Calculations on a coherent epitaxial Mo film on V(100) (3 monolayers) with r2SCAN+rVV10 (remark: the slab's magnetism may be an artefact) yield a work function of 4.11 eV, a nearest-neighbour distance between first-layer atoms and substrate V atoms of 2.61 Å, an atoms-in-molecules (AIM) charge per atom of the first layer of -0.36 e, an abs(m_s) per atom in the topmost layer, Hirshfeld partitioning of 0.03 μ_B and a top-layer d-band center, ε_d − E_F of 0.01 eV.

With r2SCAN+rVV10, we obtain for the bare Mo(110) surface (1.54 nm² cell) a work function of 4.75 eV.

With r²SCAN, we obtain for an unsupported nanowire of diameter 0.8 nm with its axis along [110], made of AlIr in Pm3̄m (16 atoms per repeat, as Al8Ir8) (remark: this method missed its lab check on elements' work functions) a work function of 4.50 eV.

With RPBE//r2SCAN+rVV10, we obtain for Ru(0001), with a quarter layer of O in hcp hollows (2×2) (1.01 nm² cell) a work function of 5.00 eV.

With PBEsol on rescaled r2SCAN geometries, we obtain for a self-supporting film (orientation (110), thickness 5.06 nm) of copper (Cu) in Fm3̄m (40 atomic layers) (remark: this method missed its lab check on elements' work functions) a work function of 4.48 eV.

Calculations on an unsupported nanowire of diameter 0.65 nm with its axis along [21̄1̄0], made of vanadium disilicide (VSi₂) in P6₂22 (12 atoms per repeat, as V4Si8) with r²SCAN (remark: this method missed its lab check on elements' work functions; partly reconstructed from the ideal cut; magnetic here, unlike the bulk, perhaps spuriously) yield a work function of 4.70 eV.

With RPBE on rescaled r2SCAN geometries, we obtain for a free-standing 2.9 nm thick (100) film of CuAl2 in I4/mcm (29 atomic layers, both faces Al-terminated and cut 1.09 Å above the next Al layer) (remark: this method missed its lab check on elements' work functions) a work function of 4.39 eV.

Calculations on a free-standing 1.33 nm diameter [111] nanowire of RhAl in Pm-3m (54 atoms per repeat, as Al27Rh27) with PBEsol on rescaled r2SCAN geometries (remark: this method missed its lab check on elements' work functions) yield a work function of 4.69 eV.

Calculations on adsorbed CH₃O on the Al/Sc-terminated (111) surface of Al₃Sc (1.16 nm² cell) with rev-vdW-DF2 (remark: the surface itself rearranges; at best metastable in rev-vdW-DF2; may be far too high, as forms that rebuild the surface were set aside) yield an electron work function at a surface coverage of 12.1 nm⁻² of 2.24 eV and a Bader net charge per adsorbed species (mean) at 12.1/nm² of -0.88 e.

Calculations on a self-supporting film (orientation (100), thickness 1.35 nm) of iridium (Ir) in Fm3̄m (7 atomic layers) with r²SCAN (remark: this method missed its lab check on elements' work functions) yield a work function of 5.65 eV.

Calculations on a coherent epitaxial Os film on Ru(0001) (1 monolayer) with r2SCAN+rVV10 yield a work function of 5.49 eV, a nearest-neighbor distance from the first layer to substrate Ru of 2.59 Å, an atoms-in-molecules (AIM) charge per atom of the first layer of -0.09 e, an abs(m_s) per atom in the topmost layer, Hirshfeld partitioning of 0.00 μ_B and a top-layer d-band center, ε_d − E_F of -1.76 eV.

Calculations on an adlayer of CH on Si-terminated TaSi2(10-12) (1.53 nm² cell) with rev-vdW-DF2 yield an electron work function at a surface coverage of 5.9 nm⁻² of 4.33 eV and a Bader net charge per adsorbed species (mean) at 5.9/nm² of -1.55 e.